Calculated properties

Hf3Ti2C5 (space group Immm), (010) surface, 6.8 Å film; DFT-r2SCAN; nearest-neighbor distance averaged over all atoms: 2.206 Å; slab thickness d between the centres of the outermost atoms: 4.591 Å; separation of the closest pair of atoms: 2.105 Å
NbTi (110) (space group P4/mmm), 7.2 Å film; DFT-r2SCAN; nearest-neighbor distance averaged over all atoms: 2.762 Å; slab thickness d between the centres of the outermost atoms: 4.825 Å; separation of the closest pair of atoms: 2.706 Å
LaP2Pt2Sr (11-20) (space group P-3m1), 6.2 Å film; DFT-r2SCAN; nearest-neighbor distance averaged over all atoms: 2.589 Å; slab thickness d between the centres of the outermost atoms: 4.262 Å; separation of the closest pair of atoms: 2.317 Å
Sc5IrIn4 (space group P4/mmm), (110) surface, 8.9 Å film; DFT-PBEsol; nearest-neighbor distance averaged over all atoms: 2.950 Å; slab thickness d between the centres of the outermost atoms: 6.972 Å; separation of the closest pair of atoms: 2.583 Å
Cd4SnSe5 (space group I4/mmm), (100) surface, 8.0 Å film; DFT-r2SCAN; nearest-neighbor distance averaged over all atoms: 2.639 Å; slab thickness d between the centres of the outermost atoms: 8.247 Å; separation of the closest pair of atoms: 2.559 Å
BaBi2Mg2 (101) (space group I4/mmm), 8.8 Å film; DFT-HSE06; nearest-neighbor distance averaged over all atoms: 3.029 Å; slab thickness d between the centres of the outermost atoms: 7.677 Å; separation of the closest pair of atoms: 2.826 Å
BaCuSb (11-20) (space group P63/mmc), 6.8 Å film; DFT-r2SCAN; nearest-neighbor distance averaged over all atoms: 2.811 Å; slab thickness d between the centres of the outermost atoms: 4.765 Å; separation of the closest pair of atoms: 2.503 Å
Sc2Ni6Si, (0001) film, about 11 Å thick (on the ordered crystal's own axes), with Fe for the outermost Ni; DFT-PBEsol; nearest-neighbor distance averaged over all atoms: 2.396 Å; thickness t measured between outermost atomic centres: 8.959 Å; substituent–host NN distance in the slab: 2.343 Å